Simulation summary

| crystal | symmetry | method | result | experiment |
|---|---|---|---|---|
| BrIPb | Pnma, no. 62 | GGA-PBE | atomic volume 46.4 A^3/atom | - |
| BF4Li | P1, no. 1 | PBE0 | calculated smallest direct gap 11.09 eV; calculated density 1.85 g cm⁻³ | BF4Li (P3121): density = 1.967 g/cm³ |
| Sr2AlRuO6 | Fm-3m | r²SCAN | calculated density 5.81 g cm⁻³; cohesive energy 5.67 eV per atom | - |
| H3MnO3 | P1, no. 1 | r²SCAN+rVV10 | enthalpy of formation -1.43 eV per atom | H3MnO3 (phase not stated): formation enthalpy = -221 kcal/mol (298 K) |
| calcite-type BO3V | - | GGA-PBE | G-modulus 93 GPa; Young modulus 240 GPa | - |
| Ba5Lu2Hf5O18 | P3 | DD-RSH-CAM with spin-orbit coupling | calculated Eg 6.68 eV | - |
| FeMnPd2 | I4/mmm, no. 139 | r²SCAN | magnetic moment 0.00 μB per atom | - |
| Bi2Hg2Te3 | P-3m1, no. 164 | r²SCAN+rVV10 | atomic volume 34.1 A^3/atom | - |
| TbNi2Sn2 | P21/m | GGA-PBE | bulk modulus K 98 GPa | - |
| Br4Se | I-43m, no. 217 | r²SCAN+D4 | enthalpy of formation -0.15 eV per atom | Br4Se (phase not stated): formation enthalpy = -70 kJ/mol (298.15 K) |
| dolomite-type BaTi(BO3)2 | R-3 | r²SCAN+U | calculated smallest direct gap 3.10 eV | - |
| Hg4Mg2Si3Te11 | P1, no. 1 | r²SCAN | enthalpy of formation -0.27 eV per atom | - |